DFT results

crystal & symmetry & method & result \\
\hline
Li2TlAsO4 & I-42m & DFT (PBEsol) & elastic tensor component C$_{13}$ 41.64 GPa; elastic tensor component C$_{33}$ 78.54 GPa; elastic tensor component C$_{44}$ 9.23 GPa; ν$_{VRH}$ 0.374; polycrystalline longitudinal sound velocity 3.823 km/s; isotropic aggregate V$_{S}$ 1.717 km/s \\
Zr-Ga-Cd compound ZrGaCd$_{2}$ & I4/mmm, No. 139 & DFT (PBEsol) & elastic tensor component C$_{13}$ 66.93 GPa; elastic tensor component C$_{33}$ 103.5 GPa; elastic tensor component C$_{44}$ 31.09 GPa; ν$_{VRH}$ 0.372 \\